Calculated properties

According to DFT (LDA), triclinic GeSSe (P1) (remark: doubtful: it includes the strain energy of another functional's geometry) has a configurational energy (I212121 ordering taken as zero) of 1.053 meV/atom.
At the rev-vdW-DF2 level, trigonal C5Ge2Pb5 (P3m1) shows an average DOS within approximately ±0.4 eV of the Fermi level of 0.381 states/eV per atom.
According to DFT-PBE, tetragonal Ca3Ge8La (P-4m2) (under biaxial strain of -0.5% in the (100) plane) has a volume of 24 Å³/atom.
At the r2SCAN+rVV10 level, trigonal Hf4S7Se (P3m1) shows a me* of 0.57 m_e.
At the DFT-PBEsol level, orthorhombic NbP2Ta (Imm2) (uniaxial strain ∥ [010]: -0.5%) (remark: without LO-TO splitting) shows a highest-frequency Γ mode without LO–TO splitting of 400 1/cm.
At the SevenNet-l3i5 (machine-learned potential) level, NdFeCoGe2 (I-4m2) shows a volume of 17 Å³/atom.
At the r2SCAN+SOC level, hexagonal Cl3P3Pb2Zr2 (P-6m2) shows a volume of 23 Å³/atom.
At the PBEsol+D3(BJ) level, orthorhombic BrCsI2Pb (Pmmm) (P21/m before relaxation) (remark: doubtful: it includes the strain energy of another functional's geometry) shows an energy difference ΔE with respect to the Pmmm phase of -0.17 meV/atom.
At the PBE+D3(BJ) level, trigonal PtS3SeSn (P3m1) (under biaxial strain of -0.8% in the (0001) plane) shows a minimum optical phonon frequency ω_min at the Γ point (imaginary modes negative) of 26.59 1/cm.
According to DFT-r2SCAN, PbTiO3 (Amm2) (on the lattice of PbZrO3) has a direction-averaged hole mass mh (harmonic mean) of 0.710 m_e.
According to DFT-PBE, tetragonal CdMg2O4Zn (P4/mmm) has a calculated smallest direct gap of 2.320 eV.
At the PET-MAD-S 1.6 (machine-learned potential) level, tetragonal AsNb (I4_1md) shows a formation energy per atom of -0.8 eV atom⁻¹.